{"compound": "Li2BaCaSb2", "space_group": "P-3m1", "method": "PBE0", "calculated minimum direct band gap [eV]": 2.018}
{"compound": "AlAu", "space_group": "Cm", "method": "r2SCAN+SOC", "volume per atom [Å³ per atom]": 16.4}
{"compound": "germanium disulphide", "space_group": "I4̄2d", "system": "-1.5% (001) biaxial strain", "method": "HSE06", "calculated minimum direct band gap [eV]": 3.871, "elastic strain energy [meV per atom]": 0.671, "average in-plane stress (tensile positive) [GPa]": -0.286}
{"compound": "Sc4Au4CuAg3", "space_group": "I4mm", "method": "r²SCAN", "formation energy [eV/atom]": -0.60}
{"compound": "RbK₄AuAs₂", "space_group": "R3̄m", "method": "r²SCAN", "lowest optical-branch frequency at the BZ center (negative for an imaginary mode) [cm⁻¹]": 44.12, "average ε_∞": 5.686, "n_∞ (orientational average)": 2.385}
{"compound": "Ti4GaC2Se", "space_group": "P-6m2", "method": "AM05", "formation energy [eV/atom]": -0.97}
{"compound": "In₃GaSe₃S", "space_group": "Cm", "system": "at 4 gigapascals", "method": "r2SCAN+D3(BJ)", "volume per atom [Å³ per atom]": 24.9}
{"compound": "Na₂Ni₃", "space_group": "C2/m", "method": "HSE06", "density of electronic states g(E) within roughly 0.4 eV on either side of the Fermi level [states/eV per atom]": 0.355, "degree of spin polarisation around E_F [%]": -43.61, "largest local magnetic moment (spin contribution) [μB]": 0.985}
{"compound": "CoPt₃", "space_group": "Pm3̄m", "method": "r²SCAN", "lowest optical-branch frequency at the BZ center (negative for an imaginary mode) [cm⁻¹]": 114.2}
{"compound": "MgHg₂ZnTe₄", "space_group": "I4̄2m", "method": "PET-OMat-S (machine-learned potential)", "C44 [GPa]": 21.48, "highest zone-center phonon frequency of the computed cell [cm⁻¹]": 232.4, "ν_VRH": 0.316, "longitudinal sound velocity v_l (polycrystalline) [km s⁻¹]": 3.036, "transverse acoustic velocity v_T in polycrystalline form [km s⁻¹]": 1.575, "θ_D from elastic constants [K]": 161.5}
{"compound": "Mg₂CdZnSe₄", "space_group": "R3m", "system": "fixed Mg₂CdZnS₄ cell", "method": "B1WC", "calculated minimum direct band gap [eV]": 2.607}
{"compound": "Ga₂GeTe", "space_group": "I4̄2d", "method": "PBEsol+D3", "formation energy [eV/atom]": -0.17}
{"compound": "columbite-type tin(IV) oxide", "system": "+2.4% (001) biaxial strain", "method": "BLYP", "elastic strain energy [meV per atom]": 11.18, "average in-plane stress (tensile positive) [GPa]": 5.820}
{"compound": "In7PSb6", "space_group": "I-4m2", "method": "SevenNet-0 (machine-learned potential)", "Hill shear modulus [GPa]": 12.85, "Hill-averaged Young's modulus [GPa]": 34.70, "C11 [GPa]": 55.61, "C12 [GPa]": 26.86, "C13 [GPa]": 32.33, "C33 [GPa]": 53.70}
{"compound": "Ge₈SiC", "space_group": "Imm2", "method": "r2SCAN+D3(BJ)-ATM", "remark": "doubtful: it includes the strain energy of another functional's geometry", "formation energy [eV/atom]": 0.26}
{"compound": "TiMoSSe₃", "space_group": "P3m1", "method": "r2SCAN+D3(BJ)+SOC", "calculated energy gap [eV]": 0.00}